Calculated properties

1. gaseous CoCp(CO)(PH3), name: carbonyl(cyclopentadienyl)(phosphine)cobalt: ωB97M-V//ωB97X-D3(BJ) (remark: not checked against measurements; the double hybrid and the other functionals disagree; spin-contaminated) AEA 0.32 eV
2. gaseous Nb(NMe2)3, name: tris(dimethylamido)niobium: r2SCAN-D4//ωB97X-D3(BJ) (remark: not checked against measurements; a ground state's spin is unsure) AEA 0.23 eV, vertical detachment energy (VDE) of the anion 1.10 eV
3. gaseous NC4H8, name: the neutral radical of the pyrrolidino ligand: PBE0-D3(BJ)//ωB97X-D3(BJ) (remark: this method's mean absolute error is over its lab check's limit) AEA 0.42 eV
4. gaseous Ru(dmpd)2, name: bis(2,4-dimethylpentadienyl)ruthenium: PBE0-D3(BJ)//ωB97X-D3(BJ) (remark: not checked against measurements; the ion is at best metastable) adiabatic electron affinity including structural rearrangement of the anion -0.22 eV, anion VDE (rearranged anion structure) 1.23 eV
5. gaseous ZnH(vinyl), name: hydrido(vinyl)zinc: B2GP-PLYP-D3(BJ)//ωB97X-D3(BJ) (remark: not checked against measurements; more diffuse functions might bind the anion more; the ion is at best metastable) AEA -0.41 eV, vertical detachment energy (VDE) of the anion 0.16 eV
6. gaseous Zn(vinyl)2, name: divinylzinc: r2SCAN-D4//ωB97X-D3(BJ) (remark: not checked against measurements; the ion is at best metastable) AEA -0.23 eV, vertical detachment energy (VDE) of the anion 0.58 eV
7. gaseous Si3H8, name: trisilane: r2SCAN-D4//ωB97X-D3(BJ) (remark: not checked against measurements; the ion is at best metastable) AEA 0.06 eV, vertical detachment energy (VDE) of the anion 0.99 eV
8. gaseous CoMe, name: methylcobalt: ωB97M-V//ωB97X-D3(BJ) (remark: not checked against measurements; a ground state's spin is unsure) AEA 0.51 eV, vertical detachment energy (VDE) of the anion 0.56 eV
9. gaseous As(OMe)3, name: trimethoxyarsine: B2GP-PLYP-D3(BJ)//ωB97X-D3(BJ) (remark: not checked against measurements; the ion is at best metastable) AEA -0.33 eV, vertical detachment energy (VDE) of the anion 1.75 eV
10. gaseous Sn(allyl)Me3, name: (allyl)trimethyltin: B2GP-PLYP-D3(BJ)//ωB97X-D3(BJ) (remark: not checked against measurements; the ion is at best metastable) AEA -0.49 eV, vertical detachment energy (VDE) of the anion 0.71 eV
11. gaseous NbH, name: niobium monohydride: B2GP-PLYP-D3(BJ)//ωB97X-D3(BJ) (remark: not checked against measurements; a ground state's spin is unsure; spin-contaminated) AEA 0.62 eV, vertical detachment energy (VDE) of the anion 0.62 eV
12. gaseous Al(MeCp)Me2, name: dimethyl(methylcyclopentadienyl)aluminium: ωB97M-V//ωB97X-D3(BJ) (remark: not checked against measurements; the ion is at best metastable) adiabatic electron affinity including structural rearrangement of the anion -0.19 eV, anion VDE (rearranged anion structure) 0.94 eV
13. gaseous TeH, name: tellurium monohydride: PBE0-D3(BJ)//ωB97X-D3(BJ) (remark: this method's mean absolute error is over its lab check's limit) AEA 1.99 eV
14. gaseous CrCl, name: chromium monochloride: r2SCAN-D4//ωB97X-D3(BJ) (remark: not checked against measurements; a ground state's spin is unsure) AEA 1.18 eV, vertical detachment energy (VDE) of the anion 1.41 eV
15. gaseous ZnMe(OH), name: hydroxo(methyl)zinc: ωB97M-V//ωB97X-D3(BJ) (remark: not checked against measurements; more diffuse functions might bind the anion more; the ion is at best metastable) AEA -0.26 eV, vertical detachment energy (VDE) of the anion 0.04 eV
16. gaseous ZrCl2(OAc), name: (acetato)dichlorozirconium: ωB97M-V//ωB97X-D3(BJ) (remark: not checked against measurements; a ground state's spin is unsure; spin-contaminated) AEA 0.97 eV